* CsH2 (C2/m, No. 12): r²SCAN with spin–orbit coupling spin-orbit-induced spin splitting in the valence band 0.00 meV, k-linear spin-splitting coefficient of the valence band 0.00 eV Å, spin-orbit-induced spin splitting in the conduction band 0.00 meV, k-linear conduction-band spin-splitting coefficient 0.00 eV Å
* K2NaLaF6 (P21/c, No. 14): r²SCAN with spin–orbit coupling spin-orbit-induced spin splitting in the valence band 0.00 meV, k-linear spin-splitting coefficient of the valence band 0.00 eV Å, spin-orbit-induced spin splitting in the conduction band 0.00 meV, k-linear conduction-band spin-splitting coefficient 0.00 eV Å